{"formula": "clean Si(001)-(2×1) surface", "case": "reaction AlCl3(g) → AlCl2* + Cl* (dissociative adsorption; the two halves go to the two atoms of one dimer) at whichever two nearby dimer atoms give the lowest path (bare Si and bare Si), 2.36 nm² supercell", "xc": "r2SCAN+rVV10", "remark": "the saddle may be that of another motion", "change in the cell's outward dipole (at the transition state, from the surface before the step) [e Å]": -0.24, "Hirshfeld charge of the reacting Al atom (at the transition state) [e]": 0.38, "Hirshfeld charge of the reacting Cl atom (at the transition state) [e]": -0.11}
{"formula": "Ge(100)-(2×1), with one H on each dimer atom", "case": "etch step (*Ge)2(*GeH)GeBr + HBr(g) → (*Ge)2GeBr2 + *GeH2 (HBr breaking the Ge-Ge dimer bond), 1.28 nm² cell", "xc": "r2SCAN+rVV10", "change in the cell's outward dipole (at the transition state, from the surface before the step) [e Å]": -0.41, "Hirshfeld charge of the reacting Br atom (at the transition state) [e]": -0.26, "Hirshfeld charge of the reacting H atom (at the transition state) [e]": -0.05, "change in the cell's outward dipole (with the products adsorbed, from the surface before the step) [e Å]": -0.10}
{"formula": "(2×1) Si0.5Ge0.5(100) with one fluorine atom chemisorbed on each atom of the surface dimers", "case": "etch step (*Ge)(*Si)(*SiF)GeF + F2(g) → (*Ge)(*Si)GeF2 + *SiF2 (F2 breaking the Ge-Si dimer bond), initial d(Ge–F) = 1.75 Å, d(Ge–Si) = 2.40 and 2.47 Å, d(Ge–Ge) = 2.44 Å at the reacting Ge, cleaved bond 2.47 Å, cell area 1.22 nm²", "xc": "r2SCAN+rVV10", "remark": "one random arrangement of the alloy", "change in the cell's outward dipole (after the step, with any gaseous product gone, from the surface before the step) [e Å]": -0.02}
{"formula": "a-SiO2 slab carrying 1.4 free OH per nm² of surface", "case": "etch step (*O)Si(OH)3 + H2O(g) + H2O(g) → *OH + H2O(g) + Si(OH)4(g) (H2O breaking the last Si-O back bond, with a second H2O as the proton's relay; once the site has reacted with 2 H2O), scission of the 1.64 Å bond at the Si with starting Si-O bonds of 1.62, 1.63, 1.63 and 1.64 Å, in-plane cell area 1.45 nm²", "xc": "r2SCAN+rVV10", "remark": "one patch of a glass that a learned potential made; one site of one small amorphous model; the surface is metastable, as it has a lower form", "change in the cell's outward dipole (after the step, with any gaseous product gone, from the surface before the step) [e Å]": 0.16}
{"formula": "clean GaN(10-10) surface", "case": "etch step NF3(g) → 3 F (each on 1 Ga) + N (on 1 N), which frees N2, with the surface's Ga-N formed, and Ga-N and Ga-N parted (NF3 breaking its N-F bond), 0.99 nm² surface cell", "xc": "r2SCAN+rVV10", "change in the cell's outward dipole (with the products adsorbed, from the surface before the step) [e Å]": -0.93}